{"formula": "gas-phase ligand exchange Rh(acac)(cod) + AlH(CH3)2 → RhH(cod) + Al(acac)(CH3)2", "case": "acac: acetylacetonate, cod: 1,5-cyclooctadiene", "xc": "PBE0-D3(BJ)//ωB97X-D3(BJ)", "remark": "not checked against measurements", "heat of reaction ΔH at 298 K [kJ/mol]": -80.7}